Task: estimate the HISS result for C-site F ($\mathrm{F_{C}}$) in 4H-CSi in P6$_3$mc, no. 186 (on the quasi-cubic site of C, net spin 0 μB at charge +1 and 1 μB at charge 0) (remark: such values missed their lab check).
Answer: reorganization energy in charge state +1, from the optimized geometry of charge state 0 0.89 eV, HR factor, q = +1, starting at the q = 0 geometry 16, 1D effective phonon energy ħΩ, charge +1, +1/0 CCD 55 meV, 1D effective phonon energy ħΩ, charge 0, +1/0 CCD 39 meV and FWHM at 0 K of the luminescence from hole capture by a centre of charge 0 0.46 eV